Computed values

With r²SCAN+rVV10, we obtain for rhombohedral Ge$_2$S$_3$ (R-3) (-1% uniaxial strain along [0001]) a lowest ω$_{opt}$(Γ) (< 0 if imaginary) of 89.94 1/cm.
With DFT (r2SCAN), we obtain for tetragonal Sn$_2$NiCaGe (I4mm) an electron-phonon resistivity at 300 K of 25 micro-ohm cm.
With hybrid DFT (HSE06), we obtain for BaCu3Si (R3m) a theoretical energy gap of 0.0 eV.
With DFT (r2SCAN), we obtain for FrYS2 (P63/mmc) a hole effective mass (harmonic mean over directions) of 0.751 m₀.
Calculations on triclinic BiHgRbBr$_5$Cl (P1) with DFT (r2SCAN) yield a cell volume per atom of 38 A^3/atom.
With DFT-PBEsol, we obtain for trigonal Ga$_5$B$_3$N$_6$As$_2$ (P3m1) (remark: without LO-TO splitting) a top zone-centre optical mode of 1059 1/cm.
With DFT (LDA), we obtain for K2TlCl3 (Immm) (+1.5% biaxial strain in the (100) plane) a strain energy of 1.664 meV atom⁻¹ and a mean in-plane normal stress in the tension-positive convention of 0.601 GPa.
Calculations on tetragonal GaKTe$_2$ (I-42d) with r²SCAN0 yield a theoretical energy gap of 3.1 eV.
With optB86b-vdW, we obtain for tetragonal AlPt$_4$Cd$_3$ (I4/mmm) (remark: doubtful: it includes the strain energy of another functional's geometry) a heat of formation of -0.5 eV/atom.
Calculations on AlB2-type yttrium disilicide (+2.4% uniaxial strain along [1-100]) with HISS yield a theoretical energy gap of 0.0 eV. In experiments on unstrained YSi2 (phase not stated), the band gap is 0 eV (metallic, no gap).
With DFT (r2SCAN), we obtain for orthorhombic NbVC$_2$ (Pmm2) an average DOS within approximately ±0.2 eV of the Fermi level of 0.899 states/eV per atom and an avg. Fermi velocity v$_F$ of 2.670 10⁵ m/s.
Calculations on monoclinic WSrCd$_2$O$_6$ (C2/m) with DFT (r2SCAN) yield a mean Cd-site bond distance (CN = 5) of 2.302 Å.
With DFT-PBEsol, we obtain for tetragonal AlAgSiS$_4$ (I-4) a c$_{13}$ of 39.19 GPa, a c$_{33}$ of 62.70 GPa, a c$_{44}$ of 28.23 GPa, a Poisson's ratio (Voigt–Reuss–Hill average) of 0.300, a longitudinal sound speed in the polycrystalline material of 4.620 km s⁻¹ and a polycrystalline transverse sound velocity of 2.471 km s⁻¹.
With DFT-PBEsol, we obtain for rhombohedral In$_6$NP$_4$As (R3) (+2% biaxial strain in the (0001) plane) a lowest ω$_{opt}$(Γ) (< 0 if imaginary) of 51.52 1/cm.
Calculations on tetragonal W$_3$Nb$_2$Ta (P4/mmm) with hybrid DFT (HSE06) yield a lowest ω$_{opt}$(Γ) (< 0 if imaginary) of 62.73 1/cm.
Calculations on orthorhombic ordered Zn$_{0.4}$Cd$_{0.6}$S$_{0.4}$Te$_{0.6}$ (Imm2) with DFT (r2SCAN) (remark: without LO-TO splitting) yield a top zone-centre optical mode of 290 1/cm.